| crystal | space group | case | method | result |
|---|---|---|---|---|
| VGeSi | F222 | (110) surface, 8.2 Å film | DFT-PBE | mean distance to the nearest neighbour 2.484 Å; distance between the film's outermost nuclei 7.831 Å; shortest distance between two atoms 2.417 Å |
| orthorhombic TiTaAl4 | Amm2 | (010)-oriented surface, 7.9-Å-thick slab | DFT-PBE | work function 4.34 eV |